Computed values

Calculations on the (110) surface plane of CaCl2-type platinum(IV) oxide (15.9 Å thick) with r²SCAN yield a surface energy of 1.49 J/m². Calculations on an atomically thin sheet of orthorhombic gallium sesquisulfide (space group Cmc21) (layer number N = 1) with r2SCAN+D3(BJ) yield a formation energy of -0.78 eV per atom. Calculations on a neutral In vacancy in La2ZnIn (space group P4/mmm) (32-atom cell) with PBEsol yield a density of states within about 0.4 eV of the Fermi level of 0.929 states/eV per atom. With r²SCAN, we obtain for a (100)-oriented slab of MnScSi (film thickness ~8 Å, plane indexed on the ordered lattice, Fe replacing the outermost Mn atoms) a work function of 3.80 eV. With HSE06, we obtain for Ce substituting for Th in a sheet of Th2S2SeH2 (12.5% Ce) a height between the outermost atoms of 7.251 Å, a mean distance from the doped site to its 3 nearest neighbours of 2.271 Å and a change in area per atom of -0.710 %. With r²SCAN, we obtain for a (110)-oriented slab of Cr3W (thickness of about 8 Å, with substitution of the outermost Cr by Mo) a work function of 5.02 eV. Calculations on the (100) surface of K2PdS2 (space group Immm) (7.2 Å film) with HSE06 yield a theoretical band gap of 1.19 eV. Calculations on the (010) surface plane of monoclinic B3PAsSb (space group Cm) (5.1 Å thick) with HISS+SOC yield an ionization energy of 6.03 eV. With PBEsol, we obtain for tetragonal Ni2RuW (space group I-4m2) a lowest optical phonon at the zone centre (negative if imaginary) of 150.4 cm⁻¹. With PBEsol, we obtain for a (110) film of AgZnTe2 (about 9 Å thick) a work function of 5.32 eV. With r²SCAN, we obtain for Na substituting for Co in L10 CoPt (space group P4/mmm) (1 in 16) a density of states within about 0.4 eV of the Fermi level of 0.782 states/eV per atom, a spin polarisation near the Fermi level of -62.10 %, a net spin moment of the cell of 36.46 μB and a largest spin moment on one atom of 2.168 μB. Calculations on orthorhombic PbMn2Sc2Si (space group Imma) with optB88-vdW yield a magnetic moment of 0.89 μB per atom. With r²SCAN, we obtain for trigonal ordered Ga1.5Al1.5N2P (space group P3m1) a density of states within about 0.4 eV of the Fermi level of 0.040 states/eV per atom. Calculations on PdAu7Ag4 (space group P-1) with OFR2 yield a density of states within about 0.4 eV of the Fermi level of 0.279 states/eV per atom. Calculations on a neutral vacant Ti site (VTi) (site 1 of 3) in rhombohedral Ti3LiO6 (space group R3) (40-atom simulation cell, with respect to the elemental phases) with r²SCAN yield a formation energy of 3.70 eV. With rVV10, we obtain for an atomically thin sheet of trigonal P2WO8 (space group P-3m1) (2L) an ionization energy of 9.72 eV.